Computed values

Formula  Case  Functional  Remark  Stable charge across the gap of Si0.75Ge0.25 [e]
Si dangling bond (backed by two O and one Si) with added SH near the interface of SiO2 on Si0.75Ge0.25(110) strained to Si  at a depth of 1.4 Å in amorphous SiO2 from interface 1  HISS  one site in one model; shallow levels aren't counted; a lower structure may be missing; its depth differs with its charge  0.00
Ge on Si's site near the interface of pseudomorphic Si0.75Ge0.25 on Si(001)  0.7 Å into Si from interface 1, 4-fold Si-coordinated site  hybrid DFT (HSE06)  one site in one model; shallow levels aren't counted  0.00